Simulation summary

Q: What does r²SCAN give for GaSc₄GeC₂ (P-6m2)?
A: The absorption cross section per unit volume of a small sphere in water from 400 to 700 nm is 21 μm²/μm³ and the absorption cross section per unit volume of a small sphere in water from 700 to 1350 nm is 5.5 μm²/μm³.